With TASK on r²SCAN geometries, we obtain for Zn2SnO4 (P4122) with In at 3.1×10²¹ cm⁻³ on 12.5% of Zn sites (dopants: neutral and periodic, site neighbors: 4 O, lattice: undoped r2SCAN, site symmetry: 2, SOC: off) (remark: the same calculation in HSE06 missed its lab check; another form is close in energy, and other methods may prefer it) a ΔE_BM (pristine host, rigid-band model, equal electron density) of 1.800 eV, an optical mass for the same number of electrons added to the frozen bands of the undoped host of 0.619 mₑ and a bare plasma energy for the same number of electrons in the rigid bands of the undoped host of 2.62 eV.
Calculations on InSb (space group F-43m) doped with 9.0×10²⁰ cm⁻³ Te occupying 6.25% of the Sb sublattice (ordered doping with neutral centers, lattice parameters constrained to undoped r2SCAN+rVV10 values, excluding spin-orbit coupling) with HSE06 on r²SCAN geometries (remark: this method missed its lab check; the sampled k-points may miss some valleys) yield an increase in the absorption threshold energy on adding the same number of electrons to the undoped host in jellium of 1.192 eV, an optical effective mass m*_opt of the dopant-free host with as many extra electrons and a uniform neutralizing background of 0.199 mₑ and a Drude plasma frequency of the pristine host with the same electron concentration and a uniform compensating background of 2.50 eV.
Calculations on GaSb (F-43m) with 6.25% of the Ga atoms replaced by Sn (1.1×10²¹ cm⁻³) (ordered doping with neutral centers, lattice parameters constrained to undoped r2SCAN+rVV10 values, excluding spin-orbit coupling) with TASK on r²SCAN geometries (remark: the same calculation in HSE06 missed its lab check) yield a ΔE_BM (pristine host, rigid-band model, equal electron density) of 0.775 eV, an optical mass for the same number of electrons added to the frozen bands of the undoped host of 0.204 mₑ and a bare plasma energy for the same number of electrons in the rigid bands of the undoped host of 2.73 eV.
Calculations on InSb (space group F-43m) doped with 4.5×10²⁰ cm⁻³ Te occupying 3.12% of the Sb sublattice (ordered doping with neutral centers, lattice parameters constrained to undoped r2SCAN+rVV10 values, excluding spin-orbit coupling) with DFT (r2SCAN) (remark: the same calculation in HSE06 missed its lab check) yield a ΔE_BM (pristine host, rigid-band model, equal electron density) of 1.016 eV, an optical mass for the same number of electrons added to the frozen bands of the undoped host of 0.181 mₑ and a bare plasma energy for the same number of electrons in the rigid bands of the undoped host of 1.86 eV.
With DFT (r2SCAN), we obtain for ZnTe (F-43m) with I on 6.25% of the Te sites (1.1×10²¹ cm⁻³) (periodic array of neutral dopants, at the undoped r2SCAN+rVV10 lattice, no spin-orbit coupling) (remark: the same calculation in HSE06 missed its lab check) a ΔE_BM (pristine host, rigid-band model, equal electron density) of 0.777 eV, an optical mass for the same number of electrons added to the frozen bands of the undoped host of 0.283 mₑ and a bare plasma energy for the same number of electrons in the rigid bands of the undoped host of 2.33 eV.
With TASK on r²SCAN geometries, we obtain for Zn2SnO4 (P4122) with Sb/(Sb+Zn) = 3.12% (7.7×10²⁰ cm⁻³) (dopants: neutral and periodic, site neighbors: 4 O, lattice: undoped r2SCAN, site symmetry: 2, SOC: off) (remark: the same calculation in HSE06 missed its lab check) a ΔE_BM (pristine host, rigid-band model, equal electron density) of 0.881 eV, an optical mass for the same number of electrons added to the frozen bands of the undoped host of 0.416 mₑ and a bare plasma energy for the same number of electrons in the rigid bands of the undoped host of 1.60 eV.
Calculations on CdTe (space group F-43m) doped with 4.5×10²⁰ cm⁻³ Li occupying 3.12% of the Cd sublattice (ordered doping with neutral centers, lattice parameters constrained to undoped r2SCAN+rVV10 values, excluding spin-orbit coupling) with DFT (r2SCAN) (remark: the same calculation in HSE06 missed its lab check) yield an optical band gap widening of 0.306 eV, an optical effective mass of holes m*_opt of 0.634 mₑ and an unscreened Drude plasma energy of 0.991 eV.
With DFT (r2SCAN), we obtain for MgZnO2, Pmc2₁ phase, with 6.25% of O replaced by F (2.6 × 10^21 cm^-3) (ordered alloy, periodic array of neutral dopants, site beside 2 Mg and 2 Zn, at the undoped r2SCAN lattice, site symmetry m, no spin-orbit coupling) (remark: the same calculation in HSE06 missed its lab check; another form is close in energy, and other methods may prefer it) a ΔE_BM (pristine host, rigid-band model, equal electron density) of 1.588 eV, an optical mass for the same number of electrons added to the frozen bands of the undoped host of 0.601 mₑ and a bare plasma energy for the same number of electrons in the rigid bands of the undoped host of 2.46 eV.
With DFT (r2SCAN), we obtain for Br-doped ZnO (P63mc, 1.39% of O sites substituted, 5.9×10²⁰ cm⁻³) (periodic charge-neutral doping, pristine r2SCAN lattice constants, SOC not included) (remark: the same calculation in HSE06 missed its lab check) a ΔE_BM (pristine host, rigid-band model, equal electron density) of 0.956 eV, an optical mass for the same number of electrons added to the frozen bands of the undoped host of 0.395 mₑ and a bare plasma energy for the same number of electrons in the rigid bands of the undoped host of 1.43 eV.
With TASK on r²SCAN geometries, we obtain for InP (space group F-43m) doped with 3.1×10²⁰ cm⁻³ Ca occupying 1.56% of the In sublattice (ordered doping with neutral centers, lattice parameters constrained to undoped r2SCAN+rVV10 values, excluding spin-orbit coupling) (remark: the same calculation in HSE06 missed its lab check) a band-filling shift of the absorption edge for as many holes in the rigid bands of the dopant-free host of 0.213 eV, a hole optical mass from rigid-band filling of the pure host to the same carrier concentration of 0.487 mₑ and an unscreened plasma frequency ħω_p (rigid-band model of the undoped host, same hole density) of 0.932 eV.
With TASK on r²SCAN geometries, we obtain for Ge (Fd-3m) with V on 3.12% of the Ge sites (1.4×10²¹ cm⁻³) (periodic array of neutral dopants, at the undoped r2SCAN lattice, no spin-orbit coupling, conduction band edge taken at L) (remark: the same calculation in HSE06 missed its lab check) a band-filling shift of the absorption edge for as many holes in the rigid bands of the dopant-free host of 0.974 eV, a hole optical mass from rigid-band filling of the pure host to the same carrier concentration of 0.297 mₑ and an unscreened plasma frequency ħω_p (rigid-band model of the undoped host, same hole density) of 2.52 eV.